According to HSE06 + Boltzmann transport with a constant mean free path, B2 ScRu (geometry optimized at the r²SCAN level) (remark: not checked against measurements) has a transverse orbital magnetoresistance Δρ/ρ (averaged over three axes, with field times mean free path at 100 T nm) of 0.88 %, a transverse orbital magnetoresistance Δρ/ρ (averaged over three axes, with field times mean free path at 1000 T nm) of 19 %, a longitudinal orbital magnetoresistance Δρ/ρ (averaged over three axes, with field times mean free path at 100 T nm) of 0.14 % and a longitudinal orbital magnetoresistance Δρ/ρ (averaged over three axes, with field times mean free path at 1000 T nm) of 5.0 %.
At the PBE0-D3(BJ)//ωB97X-D3(BJ) level, the gas-phase dissociation Y(iPr-fmd)2 → Y(iPr-fmd) + iPr-fmd (iPr-fmd: N,N'-diisopropylformamidinato) (remark: not checked against measurements) shows a bond dissociation energy at 0 K of 4.77 eV.
According to ωB97M-V//ωB97X-D3(BJ), the gas-phase dissociation InMe2(tBu)⁺ → InMe(tBu) + CH3⁺ (remark: not checked against measurements) has a dissociation energy at 0 K of 5.38 eV.
According to LAK on r2SCAN geometries, an O atom (bonded to 2 In and 2 Ga; 3.05 Å from the defect) at interstitial H (charge -1; as H on metal; nearest metals Ga at 1.6 Å, Zn at 2.9 Å, Ga at 3.2 Å, In at 3.2 Å and Ga at 3.3 Å) in amorphous InGaZnO4 (a-InGaZnO4) (remark: such values missed their lab check; a learned potential made the glass; usually not the lowest form at this charge) has a quadrupole coupling C_Q of ¹⁷O of -1.70 MHz.
According to CCSD(T)//ωB97X-D3(BJ), electron attachment to an isolated Mo(NH2)3 molecule with dissociation into neutral Mo(NH2)2 and the NH2⁻ anion (remark: not checked against measurements) has a thermochemical threshold energy at 0 K of 2.86 eV.
According to B3LYP-D4/C-PCM, the aqueous oxidation of the Si-H bond of Si(BH3⁻)(SiH3)(OH)-H (a cluster model of silicon with boron) by H2O2 (extra explicit H2O: 3, etchant: 1 mol/L, mechanism: one-step oxidation) (remark: this method missed its lab check; B3LYP-D4 and ωB97M-V disagree, so the saddle may be misplaced) has a Gibbs energy rise at 25 °C (between the two points that set ωB97M-V's barrier) of 102.9 kJ/mol.
According to HSE06, interstitial Co in 2H-WSe2 [P63/mmc] (remark: a lower state may be missing; this method missed its lab check on levels) has an emission width at 300 K (hole capture at charge 0) of 0.23 eV.
At the rev-vdW-DF2 level, *CCCCC → *CCC + *C2 on the Si-terminated (112) facet of tetragonal-phase MoSi2 shows a C-C distance in the transition state (breaking bond) of 2.32 Å, a magnitude of the transition state's imaginary frequency (rigid slab) of 318 cm-1, a net Bader charge on the adsorbate in the transition state of -5.24 e and a zero-point correction to the forward barrier of -0.10 eV.
At the ωB97X-D3(BJ) level, the transition state of the gas-phase ligand exchange Ru(C2H5)Cp(CO)2 + SiH2Cl2 → RuCpCl(CO)2 + SiH2ClCH2CH3 (singlet-state reaction) shows a magnitude of the imaginary frequency of 111 cm-1 and a total Hirshfeld charge on the first reactant's atoms of 0.50 e.
At the r2SCAN level, the complex formed by a nitrogen interstitial and a carbon interstitial (N_i–C_i) in Si (silicon) (charge -1, Cs symmetry, local vibrational mode: the 2nd highest of 6) shows a harmonic wavenumber of 1019 cm-1, a harmonic wavenumber (64-site cell, one k-point) of 1021 cm-1, a harmonic wavenumber (¹⁵N in place of ¹⁴N at the defect's N) of 993 cm-1, a harmonic wavenumber (¹³C in place of ¹²C at the defect's C) of 1014 cm-1 and a harmonic wavenumber (³⁰Si in place of ²⁸Si at a Si 1.71 Å from the defect's N) of 1016 cm-1.
According to PBEsol, wz-GaN:Mg,Hf with 4.17% Mg and 4.17% Hf as percentages of all cation sites (fully relaxed Ga44Mg2Hf2N48 supercell, one special quasi-random structure) (remark: not checked against measurements) has a longitudinal sound speed along c at open circuit of 7.54 km/s.
At the ωB97M-V//r2SCAN+rVV10 level, MeOH adsorbed on dried amorphous SiO2, with strained, exposed Si and 1.4 free OH per nm² (intact molecule, surface coverage 0.69 nm^-2) (remark: the same calculation in r2SCAN+rVV10 missed its lab check; one small patch, and a learned potential made the glass; the surface is metastable, as it has a lower form) shows an adsorption energy (negative if bound) of -1.30 eV.